DFT results

[HSE12] La2Zr2O7 (Fd-3m), Ru substituting for Zr, 1 in 8: computed widest gap near the Fermi level = 2.883 eV, computed gap between filled and empty levels = 2.883 eV, net spin moment of the cell = 2 μB, largest spin moment on one atom = 1.446 μB
[r2SCAN meta-GGA] Ca5Ge3H (Fmmm), Si substituting for Ge (9-fold site), 1 in 12: lattice constant a = 10.90 Å, lattice constant b = 10.92 Å, lattice constant c = 14.44 Å, mean distance from the doped site to its nearest neighbour = 2.470 Å, change in volume per atom = -0.127 %